Calculated properties

When Fe₃(BO₃)₂ (#58) is calculated with r2SCAN, the theoretical density is 4.41 g/cc, the formation energy ΔE_cp relative to the most competing phases is 93 meV/atom and the energy of cohesion is 5.80 eV per atom.